Calculated properties

When the Al3Sc(111) slab with one As atom substituted at the Sc site 0.2 Å below its Al/Sc-terminated surface (off-site relaxation of As) is calculated with rev-vdW-DF2, the As height above the topmost atoms of the clean surface is 0.22 Å, the Δr(As) relative to the lattice site is 0.89 Å, the nearest As–Al separation is 2.52 Å, the Bader charge of the arsenic atom is -1.49 e and the maximum host-atom displacement Δr_max is 0.26 Å.

We ran rev-vdW-DF2 on Si-terminated tetragonal MoSi2(112) with one Mo atom 1.1 Å below the surface replaced by As (off-site relaxation of As) (remark: metastable, as the impurity lies lower away from the site) and found that its As height above the topmost atoms of the clean surface is 1.03 Å, its Δr(As) relative to the lattice site is 2.33 Å, its nearest As–Si separation is 2.38 Å, its Bader charge of the arsenic atom is -0.51 e and its maximum host-atom displacement Δr_max is 0.67 Å.

We ran rev-vdW-DF2 on the As_Co defect 3.8 Å beneath the Si-terminated (111) surface of CoSi2 and found that its As height above the topmost atoms of the clean surface is -3.59 Å, its Δr(As) relative to the lattice site is 0.19 Å, its nearest As–Si separation is 2.54 Å, its Bader charge of the arsenic atom is -1.00 e and its maximum host-atom displacement Δr_max is 0.54 Å.

When As in place of one Ru atom 2.3 Å below the stepped Ru(10-15) surface is calculated with rev-vdW-DF2, the As height above the topmost atoms of the clean surface is -2.36 Å, the Δr(As) relative to the lattice site is 0.07 Å, the nearest As–Ru separation is 2.52 Å, the Bader charge of the arsenic atom is 0.08 e and the maximum host-atom displacement Δr_max is 0.12 Å.

When As in place of one Si atom 3.3 Å below the Ni/Si-terminated NiSi(010) surface (axes b < a < c) is calculated with rev-vdW-DF2, the As height above the topmost atoms of the clean surface is -3.27 Å, the Δr(As) relative to the lattice site is 0.04 Å, the nearest As–Ni separation is 2.31 Å, the nearest As–Si separation is 2.74 Å, the Bader charge of the arsenic atom is -0.04 e and the maximum host-atom displacement Δr_max is 0.11 Å.

When As in place of one Ti atom 4.2 Å below the TiN(100) surface is calculated with rev-vdW-DF2, the As height above the topmost atoms of the clean surface is -4.33 Å, the Δr(As) relative to the lattice site is 0.08 Å, the nearest As–N separation is 2.03 Å, the Bader charge of the arsenic atom is 1.51 e and the maximum host-atom displacement Δr_max is 0.08 Å.

We ran rev-vdW-DF2 on As in place of one Mo atom 3.0 Å below the Mo(100) surface and found that its As height above the topmost atoms of the clean surface is -3.13 Å, its Δr(As) relative to the lattice site is 0.10 Å, its nearest As–Mo separation is 2.69 Å, its Bader charge of the arsenic atom is -0.63 e and its maximum host-atom displacement Δr_max is 0.06 Å.

We ran rev-vdW-DF2 on As-doped stepped Ir(211) (one dopant atom on the Ir site 4.6 Å below the surface) and found that its As height above the topmost atoms of the clean surface is -4.59 Å, its Δr(As) relative to the lattice site is 0.01 Å, its nearest As–Ir separation is 2.71 Å, its Bader charge of the arsenic atom is 0.37 e and its maximum host-atom displacement Δr_max is 0.05 Å.

We ran rev-vdW-DF2 on As substituting for one Al atom in the outermost atomic layer of Al-terminated Al3Ta(110) and found that its As height above the topmost atoms of the clean surface is 0.11 Å, its Δr(As) relative to the lattice site is 0.11 Å, its nearest As–Al separation is 2.72 Å, its nearest As–Ta separation is 2.90 Å, its Bader charge of the arsenic atom is -1.29 e and its maximum host-atom displacement Δr_max is 0.04 Å.

When As-doped stepped Rh(211) (one dopant atom on the Rh site 2.2 Å below the surface) is calculated with rev-vdW-DF2, the As height above the topmost atoms of the clean surface is -2.22 Å, the Δr(As) relative to the lattice site is 0.04 Å, the nearest As–Rh separation is 2.55 Å, the Bader charge of the arsenic atom is 0.27 e and the maximum host-atom displacement Δr_max is 0.05 Å.

When As substituting for one Si atom at a depth of 0.5 Å in Si-terminated tetragonal WSi2(112) is calculated with rev-vdW-DF2, the As height above the topmost atoms of the clean surface is -0.34 Å, the Δr(As) relative to the lattice site is 0.17 Å, the nearest As–Si separation is 2.61 Å, the nearest As–W separation is 2.69 Å, the Bader charge of the arsenic atom is -0.45 e and the maximum host-atom displacement Δr_max is 0.30 Å.

We ran rev-vdW-DF2 on a single arsenic solute atom on a substitutional site 2.5 Å below the (110) surface of copper and found that its As height above the topmost atoms of the clean surface is -2.49 Å, its Δr(As) relative to the lattice site is 0.02 Å, its nearest As–Cu separation is 2.56 Å, its Bader charge of the arsenic atom is -0.22 e and its maximum host-atom displacement Δr_max is 0.09 Å.

We ran rev-vdW-DF2 on As substituting for one Si atom in the outermost atomic layer of Si-terminated NiSi2(111) and found that its As height above the topmost atoms of the clean surface is 0.27 Å, its Δr(As) relative to the lattice site is 0.27 Å, its nearest As–Ni separation is 2.44 Å, its nearest As–Si separation is 2.80 Å, its Bader charge of the arsenic atom is -0.06 e and its maximum host-atom displacement Δr_max is 0.02 Å.